Formula & Space group & Method & V/N [Å3/atom] \\
\hline
TaRuRhCu & F-43m & r2SCAN & 14.2 \\
Pt₆Ni₃LaCa₂ & No. 166 & r2SCAN & 17.3 \\
Heusler Pd2MnAl & Fm-3m & r2SCAN & 14.5 \\
WInOF₂ & No. 123 & r2SCAN+U & 15.0 \\